Simulation summary

Task: estimate the PBEsol ΔSCF on r²SCAN+rVV10 geometries result for an F atom (in C5HF6O2; bonded to C; one of 6 alike) of reacted hexafluoroacetylacetone (enol) (split into C5HF6O2 (on Ga) and H (on O)) on amorphous InGaZnO4 with 6.9 OH per nm² (coverage 0.86 per nm²) (remark: not checked against measurements; one small patch, and a learned potential made the glass; the surface is metastable, as it has a lower form; other products may be lower).
Answer: core-level F 1s binding-energy shift relative to F bonded to C in gaseous Hhfac, a mean over 6 such atoms -1.09 eV

Task: estimate the HSE06 ΔSCF on r²SCAN+rVV10 geometries result for an F atom (in C2F3O2; bonded to C; one of 3 alike) of the adsorbed product of the step OH* + CF3COOH → O2CCF3* + H2O on OH-terminated β-Ga₂O₃(010) with 5.8 terminal and 5.8 bridging hydroxyls per nm² (adsorption density 0.73 nm⁻²) (remark: not checked against measurements; the product may have lower forms).
Answer: E_B(F 1s) − E_B(F 1s, F bonded to C in CF₃COOH gas) -1.20 eV